Ce2Si7 in Cmmm, orthorhombic was studied in MACE-MPA-0 (machine-learned potential), where its formation energy per atom equals -0.37 eV per atom.

Within TM, CrSeI in P2_1/m, monoclinic (remark: doubtful: it includes the strain energy of another functional's geometry) is found to have a formation energy per atom of -0.63 eV per atom.

Within MACE-MPA-0+D3(BJ) (machine-learned potential), copper(I) dicyanamide (CuC2N3) in Cmcm, orthorhombic is found to have a formation energy per atom of 0.27 eV per atom.

Within PET-OMat-S+D3(BJ) (machine-learned potential), ZrCl2I2 in C2/c, monoclinic is found to have a formation energy per atom of -1.67 eV per atom.